First-principles data

## Co2Ni2VSi3 (Pm)
revPBE results
remark: doubtful: it includes the strain energy of another functional's geometry
formation enthalpy: -0.38 eV/atom

## C$_2$TaV (#123)
DFT (PBE) results
average volume per atom: 10.3 Å³/atom